DFT results

PET-MAD-S 1.6 (machine-learned potential) gives orthorhombic ordered Ba0.5Sr0.25Ca0.25 in Pmmm an average volume per atom of 55.5 A^3/atom.